We ran r²SCAN+rVV10 on the (001) surface of C3H6KO7P [P212121] (ending in H over half a plane of H, O (out of CO), H, C (out of CO), half a plane of H and CP, from the bulk band edges) and found that its electron affinity (EA) is 0.7 eV.
We ran DFT-r2SCAN on Au migration by the interstitial mechanism in HfO2 (polar orthorhombic, charge +3) (remark: this method missed its lab check) and found that its barrier height for migration in the [0 0 1] direction is 1.91 eV.
When the rhombohedral Ni₄MgO₈(011̄2) surface [R3̄m, No. 166] (2 O termination above MgNi₂, from the bulk band edges) is calculated with DFT-HSE06, the electron affinity (EA) is 5.7 eV.
When Mg at the Al position (Mg(Al)) in monoclinic Al₂Ca₄Si₂O₁₁ [C2, No. 5] is calculated with r²SCAN with HSE06 band edges (remark: further charges may be stable), the number of unpaired electrons (q = 0) is 1 and the number of unpaired electrons (q = -1) is 0.00.
We ran DFT-HSE06 on a substitutionally disordered alloy of Pb₀.₁₄₃Ge₀.₈₅₇Te [R3m, No. 160] and found that its calculated energy gap is 0.9 eV.
When the monoclinic Ca₂TeO₅(112̄) surface [C2/c, No. 15] (O termination above 2 O) is calculated with DFT-r2SCAN, the position of filled surface states above the valence band edge is 0.38 eV, the onset of empty surface states below the bulk CB edge is 0.12 eV and the scalar surface stress ½ Tr f (positive if tensile) is 2.1 N/m.
When an O monovacancy (v(O)) in monoclinic V₂SnSrO₈ [C2/c, No. 15] (crystallographic site 8f, atomic coordinates (0.23, 0.23, 0.21)) is calculated with DD-RSH-CAM, the (+2/+1) thermodynamic transition level above the valence band edge is 2.77 eV and the (+2/+1) thermodynamic transition level below the conduction band edge is 4.12 eV.
When Au at the Sn position (Au(Sn)) in cassiterite (tin dioxide) is calculated with DFT-HSE06 (remark: further charges may be stable), the 300 K emission peak width (FWHM) for capture of a VBM hole by the 0 charge state is 0.68 eV.
We ran r²SCAN with HSE06 band edges on Pr at the Zn position (Pr(Zn)) in tetragonal Zn₂TiO₄ (zinc orthotitanate) [P4₃22, No. 95] (4c site (0.25, 0.25, 0.62)) (remark: further charges may be stable) and found that its N_unpaired (excluding 4f, q = +1) is 0.00 and its N_unpaired (excluding 4f, q = 0) is 1.
When triclinic VCl₃ (vanadium(III) chloride) [P1̄, No. 2] is calculated with r²SCAN+U+rVV10, the calculated 1L band gap is 1.54 eV and the calculated smallest direct gap of the isolated layer is 1.55 eV.
When a Se self-interstitial (Seᵢ) in cubic K₄GeSe₄ [P4̄3n, No. 218] is calculated with r²SCAN+rVV10 with HSE06 band edges, the zero-phonon transition energy for electron capture by the q = +1 defect is 2.54 eV, the relaxation energy E_rel (electron capture, initial charge +1) is 0.79 eV, the emission peak energy for radiative electron capture in charge state +1 is 1.75 eV and the PL FWHM (300 K, electron capture, initial charge +1) is 0.48 eV.
When the (100) surface of CaZr(AsO4)2 [I-4m2] (ending in O over O and CaZrAs2O4) is calculated with DFT-r2SCAN, the O surface-atom displacement along the outward normal, referenced to the slab center is -0.10 Å.